hexagonal Zr5BSn3 (P6_3/mcm, #193) / DFT-HSE06 / density of states within about 0.4 eV of the Fermi level 0.504 states/eV per atom
tetragonal Ag9Ga2Sn (P4/mmm, #123) / TM (remark: doubtful) / density of states within about 0.4 eV of the Fermi level 0.336 states/eV per atom
NbIr (P4/mmm) / rev-vdW-DF2 / density of states within about 0.4 eV of the Fermi level 0.833 states/eV per atom
monoclinic WMo9Ge6 (C2, #5), point defect Pb_Mo (6-fold site), substitution level 1/18 / vdW-DF-cx / density of states within about 0.4 eV of the Fermi level 0.768 states/eV per atom
trigonal Mo7CrN8 (P3m1, #156), point defect F_N (site 4 of 4), 4.17% F-doped / HSE12s / density of states within about 0.4 eV of the Fermi level 0.252 states/eV per atom
orthorhombic Ti3Pt2Si3 (Cmcm, #63), point defect Ta_Ti (15-fold site), substitution level 1/18 / DFT-HSE06 / density of states within about 0.4 eV of the Fermi level 0.395 states/eV per atom
orthorhombic Sc5Si2Te (Fmmm, #69), point defect P_Te, substitution level 1/4 / DFT-HSE06 / density of states within about 0.4 eV of the Fermi level 0.855 states/eV per atom
orthorhombic Sc3Cu2Ga9 (Immm, #71), neutral point defect Cu_i, supercell size: 42 atoms / DFT-HSE06 / density of states within about 0.4 eV of the Fermi level 0.261 states/eV per atom
tetragonal Sc4CNO2 (I4/mmm, #139), point defect Y_Sc (next to 1 C, 1 N and 4 O), substitution level 1/16 / DFT (LDA) / density of states within about 0.4 eV of the Fermi level 0.204 states/eV per atom
Fe3Co4Ge2 (P-3m1), Ga substituting for Ge, 1 in 8 / r2SCAN+rVV10 / density of states within about 0.4 eV of the Fermi level 0.379 states/eV per atom / spin polarisation near the Fermi level -19.01 % / net spin moment of the cell 58.6 μB / largest spin moment on one atom 3.087 μB
NbIr7 (Fm-3m), Ru substituting for Ir (next to 12 Ir), 1 in 28 / DFT-HSE06 / density of states within about 0.4 eV of the Fermi level 0.545 states/eV per atom
orthorhombic Sn2S2TeSe (Pmc2_1, #26) / r2SCAN+D3(BJ) / density of states within about 0.4 eV of the Fermi level 0.115 states/eV per atom / energy of mixing from SnSSe and SnSTe in the Pmc21 structure 12.81 meV/atom